Nb2TeC [#44] | DFT-PBEsol | enthalpy of formation -0.06 eV per atom